r²SCAN run on (100) Mg5Sb surface (Cmmm, No. 65), thickness t = 8.9 Å finished: E_vac − EF = 3.80 eV
r²SCAN run on (11-20) AgNiS2 surface (P63/mmc, No. 194), thickness t = 8.3 Å finished: E_vac − EF = 5.17 eV
TASK run on (100) PdAg3 surface (Pmmn, No. 59), thickness t = 4.7 Å finished: E_vac − EF = 4.29 eV
r²SCAN run on SrCa2Ga (P4/mmm), (110) surface, 7.9 Å film finished: E_vac − EF = 2.81 eV